Simulation summary

| Compound | Space group | Method | Remark | Result |
|---|---|---|---|---|
| R-3m NaTmS2(10-14) on P-3m1 Ba3MgNb2O9(01-11) | - | r²SCAN+rVV10 with HSE06 band edges | 4f levels left out | valence-band edge of NaTmS2 above that of Ba3MgNb2O9 2.03 eV; conduction-band edge of NaTmS2 above that of Ba3MgNb2O9 0.939 eV |
| LaAlO3(110) (Pm-3m) with a ZrN(100) (Fm-3m) overlayer | - | r²SCAN+rVV10 | this method failed a lab check: work of separation | work of separation 1.65 J m-2 |
| W(110) (Im-3m) with a Ti3B4(001) (Immm) overlayer | - | r²SCAN+rVV10 | - | work of separation 3.90 J m-2; closest atomic contact across the interface 2.62 Å; work function difference (Ti3B4 minus W) -0.932 eV |
| SrTiN2(001) (P4/nmm) on a Ba2In2O5(100) (Ima2) substrate | - | r²SCAN+rVV10 with HSE06 band edges | - | valence-band edge of SrTiN2 above that of Ba2In2O5 1.19 eV; conduction-band edge of SrTiN2 above that of Ba2In2O5 0.926 eV |
| ZrO2(110) (Fm-3m) with an InGaSb2(112) (P-4m2) [zincblende (110)] overlayer | - | r²SCAN+rVV10 | - | work of separation 0.818 J m-2; closest atomic contact across the interface 2.05 Å; potential step due to the interface dipole 1.35 eV |
| ZnWO4(010)–Cu(001) interface | - | r²SCAN+rVV10 | this method failed a lab check: a work of adhesion's change between two substrates | work of separation 0.960 J m-2; metal–substrate work of adhesion Wa (not exceeding 2σ_metal) 0.959 J m-2; contact angle θ 122 degrees |
| GaAs(100) (F-43m) with a BaZnF4(010) (Cmc21) overlayer | - | r²SCAN+rVV10 | - | work of separation 0.425 J m-2; closest atomic contact across the interface 2.03 Å; potential step due to the interface dipole -0.873 eV |
| SrMgAg2 | P63/mmc | r²SCAN | - | elastic shear modulus 17 GPa; E 45 GPa |
| monolayer SnS2 on TaC(100) | - | r²SCAN+rVV10 with HSE06 band edges | the sheet didn't stay whole; this method failed a lab check: a barrier's change between two contacts, against spectra | n-SBH 0.0612 eV; p-SBH 2.40 eV |
| GaAs/ZnCdSe (81.25% Zn) interface (substrate: Ge(110)) | - | HSE06 with spin–orbit coupling | this method failed a lab check: barrier for electrons | conduction-band edge of Zn0.8125Cd0.1875Se above that of GaAs -0.0787 eV |
| KCuO2(110) (Cmcm) with a GaTe(20-1) (C2/m) overlayer | - | r²SCAN+rVV10 | - | work of separation 0.205 J m-2; closest atomic contact across the interface 3.46 Å; potential step due to the interface dipole 0.661 eV |
| vertical GaSe/Mo0.25W0.75Se2 heterostructure of monolayers | - | r²SCAN+rVV10 with HSE06 band edges | this method failed a lab check: barrier for holes | valence-band edge of Mo0.25W0.75Se2 above that of GaSe 1.00 eV |